an O vacancy with added 2 F near the interface of amorphous HfO2 on amorphous SiO2 (2.0 Å into the amorphous HfO2 from interface 1) was studied in r²SCAN (remark: one site in one model; a metastable level in HSE06; the glass itself may hold the carrier; involves a charge at which the stack's own anions bond to each other; the same calculation in HSE06 missed its lab check), where its Fermi level above the amorphous HfO₂ VBM at which charge states +2 and +1 have equal formation energy equals 0.49 eV.
Within a mean-field microkinetic model on rev-vdW-DF2 (worse than guessing on published processes), thermal ALD of Ru on the Ru(101̄1) surface from cyclopentadienyl ethyl(dicarbonyl)ruthenium and NH₃ (doses: 10 Pa for 2 s then 100 Pa for 10 s, with 5 s purges) (remark: this model missed its lab check; the model has no sink for the precursor's carbon, so any that stays limits growth; self-limited growth) is found to have a net Ru growth per cycle at 400 °C of 2.6 atoms/nm².
Within r²SCAN, palladium diffusion along the CSL heterointerface of Cu(111) and β-phase Si₃N₄(0001) (surface cell ratio 9:1, misorientation 0°, ε1 = -0.3% and ε2 = -0.3% in Si₃N₄) (remark: this method missed its lab check; an idealized interface) is found to have a total activation energy for diffusion along [1̄01] of 1.87 eV and a total activation energy for diffusion along [12̄1] of 1.87 eV.
the entrance-channel complex of the gas-phase TaF₅ + CH₃CH₂OH → Ta(CH₃CH₂O)F₄ + HF protolysis (multiplicity: singlet) was studied in r2SCAN-D4//ωB97X-D3(BJ) (remark: not checked against measurements), where its H − H(separated reactants) at 298 K equals -108.1 kJ/mol.
interstitial F at the Σ7 (321)[-111] symmetric tilt grain boundary in CsCl-type NiAl (most stable interstitial site that displaces no host atom, one solute atom per 0.92 nm²) was studied in r²SCAN (remark: not checked against measurements), where its energy of the segregated solute minus that of the solute at an interstitial site in bulk NiAl equals -1.88 eV.
Within r2SCAN with HSE06 band edges, substitutional Ce on the Y site (CeY) in yttrium aluminum garnet (Y₃Al₅O₁₂) (remark: not checked against measurements) is found to have an E_ZPL (hole capture, initial charge 0) of 3.46 eV, an E_rel (h⁺ capture at q = 0) of 0.85 eV, a mean phonon energy of the q → q + 1 hole-capture transition with q = 0 of 72 meV, a Huang–Rhys factor (lower bound) for hole capture in the 0 charge state of 11.7, a classical nonradiative hole-trapping barrier (defect charge 0 before capture) of 2.02 eV and a FWHM at 300 K of the luminescence from hole capture by a centre of charge 0 of 0.62 eV.
Within HSE06 on r2SCAN geometries, an O atom (bonded to 3 Ga; 2.65 Å from the defect) at an O vacancy (charge 0; the missing O was bonded to 3 Ga; nearest metals Ga at 1.3 Å, Ga at 1.4 Å, Ga at 3.0 Å, Ga at 3.2 Å and Ga at 3.5 Å) in amorphous gallium zinc oxide with an atomic Ga:Zn ratio of 5:1 (remark: such values missed their lab check; a learned potential made the glass; includes a lasting rearrangement of the glass) is found to have a C_Q(¹⁷O) of 5.18 MHz.
Within HSE, S on O's site next to interstitial F in alpha-quartz SiO2 (P3221) (charge 0, spin 1/2, about C1 symmetry, nucleus: O with 2 Si at 1.61 to 1.62 Å, 3.19 Å from the atom with the most spin) is found to have a PAW-sphere p spin population of the atom of 0.006 electrons.
The band of the bend of SiH bonded to three Si (2 modes per cell) at the reacting site before the step Cl* + H* → HCl(g) (at two top atoms that face each other across a trough (Ge-Cl and Ge-H)) on Si(110) covered with hydrogen except at the reacting site (in-plane cell area of 1.3 nm²) was studied in GGA-PBEsol (remark: not checked against measurements), where its absolute IR intensity A per cell (E-field perpendicular to the surface) equals 1.1 km/mol.
Within ωB97M-V/SMD//B3LYP-D4, the first transition state in the aqueous cleavage of the Si-C bond of Si(OH)2-CH2 in the ring Si(OH)2CH2(SiH2CH2) (a cluster model of SiC or SiCO) by HF2⁻ (3 further explicit waters, etchant at 1 mol/L, associative path; at this point: Si-F forms) is found to have a WBI of the Si–C bond to the leaving group of 0.76, an IAO atomic charge at the Si centre of 1.69 e, a net atomic charge of the leaving C from IAO population analysis of -1.11 e and a Wiberg bond index of the forming Si–F bond of 0.20.
a 3-atom nickel cluster supported on the bare (101̄0) surface of wurtzite ZnO (unreacted on the surface) was studied in rev-vdW-DF2 (remark: the same calculation in r2SCAN+rVV10 missed its lab check; rests on an intact structure that is metastable against reacting with the surface; the heaped form may be barely stable, or a saddle), where its energy of the non-flat (heaped or upright) geometry referenced to the flat-lying geometry equals 1.04 eV.
A Ga atom (neighbours O at 1.84 and 1.84 Å; H at 1.66 Å; nearest metal Zn at 2.71 Å; 1.34 Å from the defect) with the most spin in its sphere at an O vacancy holding one H (charge 0; as H on metal; the missing O was bonded to 1 In, 1 Ga and 1 Zn; nearest metals Ga at 1.3 Å, Zn at 2.2 Å, In at 2.3 Å, In at 3.1 Å and Ga at 3.5 Å) in amorphous InGaZnO4 (cooled at 270 K/ps) was studied in r²SCAN (remark: not checked against measurements; a learned potential made the glass; it may ionize in a larger cell; this method's Ga and In couplings were 30 to 70% too small in two measured radicals; the isotropic part lacks core polarization; this form is never the stable one in HSE06), where its isotropic average Tr(A)/3 of the ⁶⁹Ga hyperfine tensor equals 1548 MHz, its ⁶⁹Ga principal HFCC (smallest in magnitude) equals 1474 MHz, its ⁶⁹Ga HFC tensor principal value of intermediate magnitude equals 1483 MHz and its principal ⁶⁹Ga hyperfine coupling constant of largest magnitude equals 1688 MHz.